Simulation summary

Formula; System; Functional; Remark; Ir 4f7/2 BE (vs. EF, one-point calibration to experiment) [eV]; XPS chemical shift of Ir 4f7/2 from the substrate component [eV]
bare Ir(111) surface; "surface Ir atom (bonded to H and 9 Ir; level with the adsorbate-free surface's top heavy atom; one of 2 alike) beside the adsorbed product of the step C5H5* → C5H4* + H* (earlier: Cp is adsorbed alone), coverage 0.98 per nm²"; PBEsol ΔSCF on r²SCAN+rVV10 geometries; "its lab check passed, but had no case like this; the product may have lower forms"; 60.31; -0.50